Calculated properties

r²SCAN predicts that the (11-20) surface of SnGe3C2 in P3m1 (5.4 Å film) has an electronic DOS in a window of about ±0.2 eV centered on the Fermi energy of 0.273 states/eV per atom.
SCAN+rVV10 gives a thin (100)-oriented layer of KLiS (≈13 Å thick, K → Cs substitution at the outermost K sites) a conduction band minimum below the vacuum level of 0.8 eV.
rev-vdW-DF2 predicts that As-site Si in AsCd2Ge2P3 in C2 (sublattice concentration 1/4) (remark: doubtful: the moment doesn't fit the electron count, so bands are partly filled on this k-mesh) has a total spin magnetic moment of the cell of 0.862 μB and a largest local magnetic moment (spin contribution) of 0.130 μB.
HSE06 gives neutral In on the La site (18-fold site) in Au8In3La3 in C2/m (28 atoms per supercell) an electronic DOS in a window of about ±0.4 eV centered on the Fermi energy of 0.398 states/eV per atom.
TM predicts that a MgSnZr(001) slab in P4/nmm (7.8-Å-thick slab) has an electronic DOS in a window of about ±0.2 eV centered on the Fermi energy of 0.842 states/eV per atom.
HISS predicts that an Al3Fe2Ru(110) slab in P4/mmm (4.1-Å-thick slab) (remark: doubtful: it includes the strain energy of another functional's geometry) has a surface energy σ of 1.7 J m⁻².
PBEsol predicts that a thin (100)-oriented layer of NbPt (≈9 Å thick, Nb → Ta substitution at the outermost Nb sites) has a work function of 5.0 eV.
vdW-DF-cx gives Sr-site Lu (3-fold site) in AsBiSr2Zn in P-1 (sublattice concentration 1/12) (remark: doubtful: it includes the strain energy of another functional's geometry) a ΔE_sub of 0.9 eV.
LDA gives a two-dimensional structure of STeW in R3m (layer count 2) a cleavage energy of 0.3 J m⁻².
HSE06 predicts that the (001) surface of PdNi4S8 in F-43m (4.7 Å film) has a calculated direct gap Eg,dir of 0.610 eV.
r²SCAN+D4+SOC predicts that a BaGa(100) slab in I4/mmm (14.6-Å-thick slab) has an electronic DOS in a window of about ±0.2 eV centered on the Fermi energy of 0.954 states/eV per atom.
HSE06 predicts that a neutral Ga monovacancy (site 5 of 5) in AlAs2Ga5Sb4 in Cm (36 atoms per supercell) has a calculated energy separation between the highest filled and lowest empty states of 0.000 eV.
r²SCAN gives a CrRh2Te4(110) slab in C2/m (11.3-Å-thick slab) (remark: doubtful) a work function of 4.9 eV.
HLE17 predicts that an AgAt(110) slab in F-43m (7.0-Å-thick slab) has a conduction band minimum below the vacuum level of 4.7 eV.
HISS predicts that an Al2GaHf3NiPd2(010) slab in Amm2 (18.2-Å-thick slab) has a work function of 4.2 eV.
HSE12 predicts that MgNiSc in P31m has an electronic DOS in a window of about ±0.4 eV centered on the Fermi energy of 0.566 states/eV per atom.
r²SCAN gives Ti substituting for Cu (site 2 of 2) in Cu2ZnGeTe4 in I-4 (1 in 8) a unit-cell parameter a of 6.079 angstrom, a unit-cell parameter c of 12.09 angstrom, a doped-site bond distance d_avg, averaged over the 4 nearest neighbours of 2.631 angstrom and a relative change in mean atomic volume of 2.728 %.
PBEsol gives a thin (110)-oriented layer of AlDy (ca. 10 Å thick) an electronic DOS in a window of about ±0.2 eV centered on the Fermi energy of 3.755 states/eV per atom, a spin polarisation of the electronic states near the Fermi level of -87.69 % and a largest local magnetic moment (spin contribution) of 4.688 μB.
HISS+SOC predicts that a CdTe4Zn3(010) slab in Cm (8.7-Å-thick slab) has a conduction band minimum below the vacuum level of 3.2 eV.
r²SCAN gives neutral Y on the Sc site in InN6Sc2Y3 in P-3m1 (36-atom simulation cell, with respect to the elemental phases) a formation energy E_f of 0.3 eV.
optB88-vdW predicts that AlGaSb2O8 in Cm has an electron band mass of 0.24 m₀.
r²SCAN predicts that Al-site Si (next to 6 Ni and 2 Ru) in Al3Ni2Ru in P-3m1 (sublattice concentration 1/18) has a ΔE_sub of 0.5 eV.
PET-OMat-S (machine-learned potential) predicts that a neutral Cl vacancy in MnCl2Br2 in P-1 (30-atom cell, from the pure elements) (remark: doubtful: it includes the strain energy of another functional's geometry) has a formation energy E_f of 1.2 eV.
r²SCAN gives Al3LaS6 in R3 an E_f of -1.4 eV atom⁻¹.